a-GaZnO (Ga:Zn = 1:1), Zn atom (bonded to 4 O; 2.22 Å from the defect) at interstitial H (charge +1; as a hydroxyl; nearest metals Zn at 2.2 Å, Ga at 2.3 Å, Zn at 2.4 Å, Zn at 2.6 Å and Ga at 2.6 Å)
functional: r²SCAN
remark: such values missed their lab check; a learned potential made the glass; the sign means little, as η is near 1
⁶⁷Zn quadrupole coupling constant (C_Q): 17.7 MHz
electric-field-gradient (EFG) asymmetry η: 0.94